Computed values

Within transition-state theory with Eckart tunneling on PW6B95-D3(BJ)//ωB97X-D3(BJ), the gas-phase abstraction Ru(dmbd)(CO)3 + H → Ru(CH3C(CH2)C(CH2)CH2)(CO)3 + H2 (dmbd: 2,3-dimethylbutadiene) (remark: not checked against measurements) is found to have a log10(k$_∞$/cm³ molecule⁻¹ s⁻¹) at 100 °C of -14.0, a log10(k$_∞$/cm³ molecule⁻¹ s⁻¹) at 200 °C of -13.3, a log10(k$_∞$/cm³ molecule⁻¹ s⁻¹) at 300 °C of -12.9 and a log10(k$_∞$/cm³ molecule⁻¹ s⁻¹) at 400 °C of -12.5.
Within r²SCAN+rVV10, a top Ti atom (originally bonded to 5 O) carrying 2 OCH3 (the surface has 2 H on its O atoms) on clean (101) surface of anatase TiO$_2$ (simulation cell with a 1.55 nm² cross-section parallel to the surface) is found to have a Bader atomic charge of Ti of 2.35 e, a total ligand charge by Bader partitioning of -1.05 e, an outward atomic displacement of Ti of 0.38 Å, a length of the shortest bond between Ti and a surface atom of 1.95 Å and a number of surface bonds retained by the Ti atom of 4.
The removal of one surface atom as CuBr(g) on initially bare Cu(111), after adsorbing 18.2 Br per nm² (0.66 nm² cell) was studied in rev-vdW-DF2//r²SCAN+rVV10 (remark: not checked against measurements; a rebuilt layer, which a real surface needn't reach; an upper bound), where its energy cost of removal at the easiest site found, with any ligands abstracted from the surface equals 1.97 eV.
the gas-phase dissociative electron attachment e⁻ + AcOtBu → OtBu + CH3CO⁻ (parent molecule: tert-butyl acetate) was studied in ωB97M-V//ωB97X-D3(BJ) (remark: not checked against measurements), where its thermochemical onset at 0 K equals 3.80 eV.
gaseous TiMe3⁻ (triplet, anion of: trimethyltitanium) was studied in r²SCAN-D4//ωB97X-D3(BJ) (remark: the singlet is spin-contaminated, so the true gap may differ much; a ground state's spin is unsure), where its E(singlet) − E(triplet) equals 0.06 eV.
the reactant complex of the gas-phase reaction HfCpCl3 + Si(NH2)4 → Hf(NHSi(NH2)3)Cl3 + CpH (singlet; second reactant: a molecular model of an amino group; surface modeled: silicon nitride) was studied in ωB97M-V//ωB97X-D3(BJ) (remark: not checked against measurements), where its ΔH_298 with respect to the isolated reactants equals -130.6 kJ mol⁻¹.
Within rev-vdW-DF2, CH3C(CH2)CHC(CH2)CH2 adsorbed on Ru(10-15) is found to have a shortest C-Ru distance (adsorbate C, surface Ru) of 2.09 Å and a max. C-C bond length (adsorbate) of 1.52 Å.
Within r²SCAN+rVV10, the perovskite modification of CaZrO$_3$ (biaxially strained (001) film, ε = +2%, space group P21/m) (remark: not checked against measurements) is found to have a fraction of O character at the top of the valence band of 0.96, a relative contribution of Zr orbitals to the CB edge of 0.86, a relative contribution of O orbitals to the CB edge of 0.08 and a relative contribution of Ca orbitals to the CB edge of 0.07.